First-principles data

1. vacuum-separated ZrO2 (010) slab containing 5 cation planes and constructed from the nonpolar orthorhombic structure (space group Pbcn), indexed on a 5.0 × 5.6 × 5.2 Å cell, bare: r2SCAN+rVV10 (remark: not checked against measurements; the Pbcn crystal isn't quite a minimum; it may have no barrier to the lower form; only metastable) ⟨dM–O⟩ for μ_2-O at the lower-E_vac surface 2.01 Å, mean Bader (AIM) charge per O atom bonded to 2 cations at the face whose vacuum level lies lower -1.27 e, ⟨dM–O⟩ for μ_3-O at the lower-E_vac surface 2.05 Å, mean Bader (AIM) charge per O atom bonded to 3 cations at the face whose vacuum level lies lower -1.29 e